- Mn3RuRh12 (space group P4/mmm): r2SCAN meta-GGA magnetization M 0.00 μ_B/atom